Calculated properties

Crystal  Symmetry  System  Method  Elastic Debye temperature [K]
Cl₆CsRbSn  F4̄3m  1/1 superlattice  PET-OMat-S (machine-learned potential)  127.3
NbRu₄Sc₂Ta  P4/mmm  1/1 superlattice  DFT (PBEsol)  424.3
CrMoN₄W₂  P3̄m1  1/1 superlattice  MACE-MPA-0 (machine-learned potential)  607.9
Br₆CdCs₂Pb  P4/mmm  1/1 superlattice  PBEsol+D3  168.1
PtRuNi2Si2Ge2  Pm  1 + 1 superlattice  PET-OMat-S (machine-learned potential)  344.1
CuAu-ordered AsGa₂P  -  -  DFT (r2SCAN)  395.1
Hf₂NbO₈W  P1  1/1 superlattice  MACE-MPA-0 (machine-learned potential)  395.3
Se₈Sn₂WZr  C2/m  -  PET-OMat-S (machine-learned potential)  189.3
AlGaP₂  P4̄m2  2/2 superlattice  DFT (PBE)  473.5
CoMnNi₆  Amm2  -  MEAM (force field)  459.0
Nb2Re  Fmmm  -  MACE-MPA-0 (machine-learned potential)  338.4
CuRbS₂  Cmcm  -  PET-OMAD-S (machine-learned potential)  144.3
As₄CGe₂O₂Si  P1  1/1 superlattice  MACE-MPA-0 (machine-learned potential)  247.8
CdPb₃Se₄  C2/m  -  MACE-MPA-0 (machine-learned potential)  168.1
W6ReMo  P-4m2  1 + 1 superlattice  MACE-MPA-0 (machine-learned potential)  297.8
O₈TiV₂W  P2  1/1 superlattice  PET-OMat-S (machine-learned potential)  559.1
HfS₄Se₄Sn₃  R3m  1/1 superlattice  MACE-MPA-0 (machine-learned potential)  219.6
AlAs₃Ga₂InSb  P3m1  3/3 superlattice  SevenNet-0+D3(BJ) (machine-learned potential)  215.7
O₄VW  Pnc2  -  PET-OMat-S (machine-learned potential)  442.1